DFT results

single W adatom on W(110) with 25% of the surface-layer atoms replaced by Ni by r2SCAN+rVV10 (remark: not checked against measurements; the added element's arrangement is assumed) => surface migration energy by the hopping mechanism, easiest direction 1.564 eV, E_exch, barrier for swapping with a top-layer atom 1.634 eV
N2* on Si-terminated t-MoSi2(112) by optB88-vdW//rev-vdW-DF2 (remark: the same calculation in rev-vdW-DF2 missed its lab check) => E_ads (negative if bound) -0.16 eV, formation energy w.r.t. NH3(g) + H2(g) 1.39 eV